Calculated properties

Compound; System; Method; Remark; Core-level O 1s binding-energy shift (relative to the mean line inside the amorphous SiO2 on the channel's upper face without the defect) [eV]; Initial-state part of the O 1s shift (relative to the mean line inside the amorphous SiO2 on the channel's upper face without the defect) [eV]; Final-state (screening) part of the O 1s shift (relative to the mean line inside the amorphous SiO2 on the channel's upper face without the defect) [eV]
HfO2/SiO2 bilayer on (001)-oriented Si0.75Ge0.25 epitaxially strained to the Si lattice; "added O atom (bonded to 1 H at 0.96 Å and 1 Si at 1.63 Å with an angle of 117°; 0.9 Å into the amorphous SiO2 from the Si0.75Ge0.25/SiO2 interface at the channel's lower face) at a Si dangling bond (backed by two Ge and one O) with added OH (charge 0; 0.4 Å into the amorphous SiO2 from the Si0.75Ge0.25/SiO2 interface at the channel's lower face) in a stack"; PBEsol ΔSCF on HSE06 geometries; "atoms' shifts narrowly missed their lab check; one small model of the interface; the alloy is an ordered stand-in"; -0.49; -0.13; -0.36